RhIrGe2 in Pmn21
functional: DFT (r2SCAN)
shear modulus μ: 65 GPa
elastic modulus: 174 GPa

TaWN2 in R-3m
functional: DFT (r2SCAN)
shear modulus μ: 177 GPa
elastic modulus: 450 GPa

In3Se4 in R-3m
functional: r2SCAN+rVV10
shear modulus μ: 20 GPa
elastic modulus: 52 GPa

Zn2NiAl2F14 in P-3
functional: r2SCAN+rVV10
shear modulus μ: 18 GPa
elastic modulus: 43 GPa

ZnAl2Te4 (zinc aluminum telluride) in I-4
functional: DFT (r2SCAN)
shear modulus μ: 22 GPa
elastic modulus: 54 GPa

InSi24As8 in P-3m1
functional: DFT (r2SCAN)
shear modulus μ: 22 GPa
elastic modulus: 53 GPa

Ca3Al2As4 in Pnnm
functional: r2SCAN+rVV10
shear modulus μ: 36 GPa
elastic modulus: 88 GPa

Hf3GeSe7 in P-3
functional: DFT (r2SCAN)
shear modulus μ: 25 GPa
elastic modulus: 59 GPa

Y2Nb2O7 in I41md
functional: DFT (r2SCAN)
shear modulus μ: 72 GPa
elastic modulus: 190 GPa

Zr2CoAl3 in P63/mmc
functional: DFT (r2SCAN)
shear modulus μ: 94 GPa
elastic modulus: 225 GPa

ZrGa3 in I4/mmm
functional: DFT (r2SCAN)
shear modulus μ: 63 GPa
elastic modulus: 157 GPa

BiThO in P4/nmm
functional: r2SCAN+rVV10
shear modulus μ: 54 GPa
elastic modulus: 137 GPa